Calculated properties

1. B1 MgO, interstitial Al (Al_i), ground-state configuration along the migration path: HSE (remark: not checked against measurements) relaxation volume (charge +1, Fermi level at the valence band top) 28.9 Å³, relaxation volume (charge +1, Fermi level at the conduction band bottom) 39.3 Å³
2. monoclinic HfO2 (space group P21/c), vacancy-Lu pair (Va_O–Lu_Hf), most stable geometry for each charge state: HSE (remark: not checked against measurements) relaxation volume (charge -1, Fermi level at the valence band top) 3.8 Å³, relaxation volume (charge -1, Fermi level at the conduction band bottom) 3.8 Å³, slope of the formation energy with tensile biaxial strain in the (001) plane (charge -1, Fermi level at the valence band top) -112 meV/%, slope of the formation energy with tensile strain under uniaxial stress along [100] (charge -1, Fermi level at the valence band top) -65 meV/%
3. alpha-quartz GeO2 (space group P3121), Al on Ge's site next to F on O's site, in its lowest form at each charge: HSE (remark: not checked against measurements) relaxation volume (charge +1, Fermi level at the valence band top) 1.7 Å³, relaxation volume (charge +1, Fermi level at the conduction band bottom) 10.7 Å³
4. Cu2O (space group Pn-3m), Cl-Cl pair (Cl_O–Cl_O), most stable geometry for each charge state: DD-r2SCAN (remark: not checked against measurements) relaxation volume (charge 0) -6.9 Å³, slope of the formation energy with tensile biaxial strain in the (001) plane (charge 0, minimum over orientations) 0 meV/%, slope of the formation energy with tensile biaxial strain in the (001) plane (charge 0, maximum over orientations) 30 meV/%, slope of the formation energy with tensile strain under uniaxial stress along [110] (charge 0, minimum over orientations) -42 meV/%, slope of the formation energy with tensile strain under uniaxial stress along [110] (charge 0, maximum over orientations) 59 meV/%
5. zinc-blende InP (space group F-43m), P-P pair (P_In–P_In), most stable geometry for each charge state: DD-r2SCAN relaxation volume (charge +2, Fermi level at the valence band top) -27.0 Å³, relaxation volume (charge +2, Fermi level at the conduction band bottom) 1.1 Å³, slope of the formation energy with tensile biaxial strain in the (001) plane (charge +2, Fermi level at the valence band top, minimum over orientations) -10 meV/%, slope of the formation energy with tensile biaxial strain in the (001) plane (charge +2, Fermi level at the valence band top, maximum over orientations) 169 meV/%, slope of the formation energy with tensile strain under uniaxial stress along [110] (charge +2, Fermi level at the valence band top, minimum over orientations) -104 meV/%, slope of the formation energy with tensile strain under uniaxial stress along [110] (charge +2, Fermi level at the valence band top, maximum over orientations) 103 meV/%
6. beta-Ga2O3, Fe-Be pair (Fe_Ga–Be_Ga), most stable geometry for each charge state: DD-r2SCAN (remark: not checked against measurements) relaxation volume (charge 0) -5.3 Å³
7. ZrSiO4 (space group I41/amd), interstitial As, in the lowest form on its migration path: GGA-PBEsol (remark: a rival form or path lies close; not checked against measurements) relaxation volume (charge +3, Fermi level at the valence band top) 16.9 Å³, relaxation volume (charge +3, Fermi level at the conduction band bottom) 29.4 Å³
8. α-Al2O3 (space group R-3c), Zr-Hf pair (Zr_Al–Hf_Al), most stable geometry for each charge state: r²SCAN (remark: not checked against measurements) relaxation volume (charge -1, Fermi level at the valence band top) 26.1 Å³, relaxation volume (charge -1, Fermi level at the conduction band bottom) 18.1 Å³
9. zinc-blende GaP (space group F-43m), O-Cd pair (O_P–Cd_Ga), most stable geometry for each charge state: HSE (remark: not checked against measurements) relaxation volume (charge -2, Fermi level at the valence band top) -4.5 Å³, relaxation volume (charge -2, Fermi level at the conduction band bottom) 1.8 Å³, slope of the formation energy with tensile biaxial strain in the (001) plane (charge -2, Fermi level at the valence band top, minimum over orientations) -25 meV/%, slope of the formation energy with tensile biaxial strain in the (001) plane (charge -2, Fermi level at the valence band top, maximum over orientations) 134 meV/%, slope of the formation energy with tensile strain under uniaxial stress along [110] (charge -2, Fermi level at the valence band top, minimum over orientations) -51 meV/%, slope of the formation energy with tensile strain under uniaxial stress along [110] (charge -2, Fermi level at the valence band top, maximum over orientations) 65 meV/%
10. wurtzite AlN (space group P63mc), Ga-C pair (Ga_Al–C_N), most stable geometry for each charge state: r²SCAN (remark: not checked against measurements) relaxation volume (charge 0) 5.5 Å³, slope of the formation energy with tensile biaxial strain in the (001) plane (charge 0) -154 meV/%, slope of the formation energy with tensile strain under uniaxial stress along [100] (charge 0, minimum over orientations) -63 meV/%, slope of the formation energy with tensile strain under uniaxial stress along [100] (charge 0, maximum over orientations) -51 meV/%
11. wurtzite GaN (space group P63mc), As on N's site next to Cd on Ga's site, in its lowest form at each charge: HSE (remark: not checked against measurements) relaxation volume (charge +1, Fermi level at the valence band top) 23.4 Å³, relaxation volume (charge +1, Fermi level at the conduction band bottom) 29.5 Å³, slope of the formation energy with tensile biaxial strain in the (001) plane (charge +1, Fermi level at the valence band top) -662 meV/%, slope of the formation energy with tensile strain under uniaxial stress along [100] (charge +1, Fermi level at the valence band top) -225 meV/%
12. BN (space group F-43m), vacancy-Si pair (Va_B–Si_B), most stable geometry for each charge state: HSE (remark: not checked against measurements) relaxation volume (charge -2, Fermi level at the valence band top) 9.1 Å³, relaxation volume (charge -2, Fermi level at the conduction band bottom) 8.0 Å³, slope of the formation energy with tensile biaxial strain in the (001) plane (charge -2, Fermi level at the valence band top, minimum over orientations) -382 meV/%, slope of the formation energy with tensile biaxial strain in the (001) plane (charge -2, Fermi level at the valence band top, maximum over orientations) -307 meV/%, slope of the formation energy with tensile strain under uniaxial stress along [110] (charge -2, Fermi level at the valence band top, minimum over orientations) -215 meV/%, slope of the formation energy with tensile strain under uniaxial stress along [110] (charge -2, Fermi level at the valence band top, maximum over orientations) -125 meV/%